Simulation summary

We ran r2SCAN on the Mössbauer hyperfine parameters of 193Ir in VMoNiIr (Pmmm) and found that its isomer shift against Ir metal (Ir) is 1.64 mm/s.
When the 193Ir Mössbauer spectrum of ZnMnIrO6 (P-31c) is calculated with r2SCAN, the isomer shift against Ir metal (Ir) is 0.74 mm/s.
When the Mössbauer hyperfine parameters of 193Ir in YMgRhIr (F-43m) is calculated with r2SCAN, the isomer shift against Ir metal (Ir) is 0.52 mm/s and the quadrupole splitting (Ir) is 0.00 mm/s.
When the Mössbauer hyperfine parameters of 193Ir in La12RhIr6 (R-3) is calculated with r2SCAN, the isomer shift against Ir metal (Ir) is 3.16 mm/s.
When the Mössbauer hyperfine parameters of 193Ir in LaNiIr (Imma) is calculated with r2SCAN, the isomer shift against Ir metal (Ir) is 1.31 mm/s.
We ran r2SCAN on the 193Ir Mössbauer spectrum of Ca5Ir2Zn5 (C2/m) and found that its isomer shift against Ir metal (Ir) is 1.60 mm/s.
When the Mössbauer hyperfine parameters of 193Ir in ZrRh2IrB (P4/mmm) is calculated with r2SCAN, the isomer shift against Ir metal (Ir) is -0.06 mm/s.
When the 193Ir Mössbauer spectrum of BaIr6In12 (R-3m) is calculated with r2SCAN, the isomer shift against Ir metal (Ir) is -0.52 mm/s.
When the 193Ir Mössbauer spectrum of La2IrSi (Amm2) is calculated with r2SCAN, the isomer shift against Ir metal (Ir) is 1.53 mm/s.
When the 193Ir Mössbauer spectrum of Zr3RhIr2Ga3 (P-62m) is calculated with r2SCAN, the isomer shift against Ir metal (Ir) is 1.57 mm/s.
We ran r2SCAN on the Mössbauer hyperfine parameters of 193Ir in FeRhIrGa (F-43m) and found that its isomer shift against Ir metal (Ir) is -0.49 mm/s and its quadrupole splitting (Ir) is 0.00 mm/s.
We ran r2SCAN+rVV10 on the Mössbauer hyperfine parameters of 193Ir in MgIrCl6 (C2) and found that its isomer shift against Ir metal (Ir) is -1.18 mm/s.
When the Mössbauer hyperfine parameters of 193Ir in Sr6IrSb2 (P-62m) is calculated with r2SCAN+rVV10, the isomer shift against Ir metal (Ir) is 1.38 mm/s.
We ran r2SCAN on the Mössbauer hyperfine parameters of 193Ir in La8IrIn3 (P63mc) and found that its isomer shift against Ir metal (Ir) is 2.67 mm/s.
When the Mössbauer hyperfine parameters of 193Ir in NpIr2B2C (I4/mmm) is calculated with r2SCAN, the isomer shift against Ir metal (Ir) is 0.60 mm/s.
When the Mössbauer hyperfine parameters of 193Ir in Sr2IrC (Immm) is calculated with r2SCAN+rVV10, the isomer shift against Ir metal (Ir) is 1.93 mm/s.
We ran r2SCAN on the 193Ir Mössbauer spectrum of Ca2TaIr3 (P63/mmc) and found that its isomer shift against Ir metal (Ir) is 1.41 mm/s.
We ran r2SCAN on the Mössbauer hyperfine parameters of 193Ir in Ba2Rh3IrSb4 (P-4m2) and found that its isomer shift against Ir metal (Ir) is -0.80 mm/s.
We ran r2SCAN on the 193Ir Mössbauer spectrum of Hf4IrCu (Cmmm) and found that its isomer shift against Ir metal (Ir) is 2.10 mm/s.
We ran r2SCAN on the Mössbauer hyperfine parameters of 193Ir in YRhIrGa2 (I-4m2) and found that its isomer shift against Ir metal (Ir) is -0.18 mm/s.
When the Mössbauer hyperfine parameters of 193Ir in HfIrPdAl (F-43m) is calculated with r2SCAN, the isomer shift against Ir metal (Ir) is 1.25 mm/s and the quadrupole splitting (Ir) is 0.00 mm/s.
When the 193Ir Mössbauer spectrum of BaNiIrGe2 (I-4m2) is calculated with r2SCAN, the isomer shift against Ir metal (Ir) is 0.14 mm/s.
When the 193Ir Mössbauer spectrum of La6RhIr2 (C2/c) is calculated with r2SCAN, the isomer shift against Ir metal (Ir) is 3.72 mm/s.
We ran r2SCAN on the Mössbauer hyperfine parameters of 193Ir in Mg2RhIr2Zn5 (P4/mbm) and found that its isomer shift against Ir metal (Ir) is -0.17 mm/s.